First-principles data

Calculations on the (010) surface plane of CaMg2Rh (space group Pnma, No. 62) (slab thickness = 7.8 Å) with r2SCAN yield a surface formation energy of 0.9 J m⁻².
With PBEsol, we obtain for the (100) surface plane of NiTaO4 (space group I41md, No. 109) (slab thickness = 9.8 Å) a surface formation energy of 0.8 J m⁻².
Calculations on the (110) surface plane of AgTeSe4 (space group P2/c, No. 13) (slab thickness = 7.9 Å) with HSE06 (remark: doubtful: it includes the strain energy of another functional's geometry) yield a surface formation energy of 0.0 J m⁻².
Calculations on the (10-10) surface plane of ScMnGe (space group P-62m, No. 189) (slab thickness = 22.6 Å) with PBEsol yield a surface formation energy of 2.1 J m⁻².
Calculations on the (010) surface plane of MgSc5N6 (space group C2/m, No. 12) (slab thickness = 14.2 Å) with PET-OMAD-S (machine-learned potential) yield a surface formation energy of 2.8 J m⁻².
With SevenNet-0 (machine-learned potential), we obtain for the (110) surface plane of RbHgBr3 (space group C2/m, No. 12) (slab thickness = 8.3 Å) a surface formation energy of 0.1 J m⁻².
With PET-OMat-S (machine-learned potential), we obtain for the (010) surface of InSb2Se (space group P-1) (7.0 Å film) a surface formation energy of 0.0 J m⁻².
With AM05, we obtain for the (001) surface plane of Zn2SiF8 (space group C2/m, No. 12) (slab thickness = 8.5 Å) (remark: doubtful: it includes the strain energy of another functional's geometry) a surface formation energy of 0.2 J m⁻².
With PET-OMAD-S (machine-learned potential), we obtain for the (10-11) surface of La2AuAl6Ge4 (space group R-3m) (11.0 Å film) a surface formation energy of 1.0 J m⁻².
With r2SCAN, we obtain for the (001) surface plane of FeCo3Ge (space group Cmcm, No. 63) (slab thickness = 7.9 Å) a surface formation energy of 2.0 J m⁻².
Calculations on the (11-20) surface plane of NiCuAl2 (space group R3m, No. 160) (slab thickness = 5.5 Å) with MACE-MPA-0 (machine-learned potential) yield a surface formation energy of 1.2 J m⁻².
With r2SCAN, we obtain for the (001) surface of TaVB3 (space group Cmcm) (7.6 Å film) a surface formation energy of 3.3 J m⁻².
With PBEsol, we obtain for the (100) surface plane of YZrAs (space group I4/mmm, No. 139) (slab thickness = 6.1 Å) a surface formation energy of 1.6 J m⁻².
Calculations on the (010) surface plane of TiV6Mo5 (space group Cmmm, No. 65) (slab thickness = 12.9 Å) with HSE06 (remark: doubtful: it includes the strain energy of another functional's geometry) yield a surface formation energy of 2.9 J m⁻².
With HSE06, we obtain for the (110) surface plane of Rh4PtGa5 (space group P4/mmm, No. 123) (slab thickness = 4.1 Å) (remark: doubtful: it includes the strain energy of another functional's geometry) a surface formation energy of 1.6 J m⁻².
With r2SCAN, we obtain for the (100) surface of RuRhCo (space group I4mm) (9.2 Å film) (remark: doubtful: it includes the strain energy of another functional's geometry) a surface formation energy of 2.5 J m⁻².
Calculations on the (11-20) surface of Ir2RhCo3 (space group P3m1) (5.3 Å film) with PBEsol yield a surface formation energy of 2.9 J m⁻².
With r2SCAN+D3(BJ)-ATM, we obtain for the (100) surface plane of Ca3PdZn8 (space group C2/m, No. 12) (slab thickness = 4.4 Å) a surface formation energy of 1.0 J m⁻².
With vdW-DF-cx, we obtain for the (100) surface plane of Ga3PAs2 (space group C2, No. 5) (slab thickness = 11.8 Å) (remark: doubtful: it includes the strain energy of another functional's geometry) a surface formation energy of 0.9 J m⁻².
With mBEEF, we obtain for the (100) surface plane of BaMg5Ga2 (space group Immm, No. 71) (slab thickness = 11.2 Å) (remark: doubtful: it includes the strain energy of another functional's geometry) a surface formation energy of 0.8 J m⁻².
With r2SCAN, we obtain for the (100) surface of Cu3In (space group I4/mmm) (5.7 Å film) a surface formation energy of 1.3 J m⁻².
With PBEsol, we obtain for the (100) surface of NaO2Cl (space group C2/c) (11.6 Å film) a surface formation energy of 0.2 J m⁻².
Calculations on the (11-20) surface plane of RaCd2As2 (space group P-3m1, No. 164) (slab thickness = 6.8 Å) with PET-MAD-S 1.6 (machine-learned potential) yield a surface formation energy of 0.6 J m⁻².
Calculations on the (110) surface of AmP (space group Fm-3m) (8.0 Å film) with r2SCAN yield a surface formation energy of 1.3 J m⁻².